Calculated properties

| compound | case | theory | remark | log10 of an upper bound on the high-pressure rate constant in s⁻¹ at 200 °C | log10 of an upper bound on the high-pressure rate constant in s⁻¹ at 300 °C | log10 of an upper bound on the high-pressure rate constant in s⁻¹ at 400 °C |
|---|---|---|---|---|---|---|
| gas-phase reaction Cu(MeCp)2 → Cu(MeCp) + MeCp | - | a collision-limit estimate on PBE0-D3(BJ) | not checked against measurements | -4.3 | -0.2 | 2.7 |
| gas-phase reaction AlMe2(Me-amd) → AlMe2 + Me-amd | Me-amd: N,N'-dimethylacetamidinato | a collision-limit estimate on ωB97M(2)//PBE0-D3(BJ) | not checked against measurements | -36.0 | -26.3 | -19.4 |